DFT results

Q: What does WC give for LuAu3As2 (C2/m)?
A: The average DOS within approximately ±0.4 eV of the Fermi level is 0.226 states/eV per atom.

Q: What does GGA-PBEsol give for BaTeBr (No. 71) (remark: doubtful)?
A: The CBM effective mass is 0.21 m0.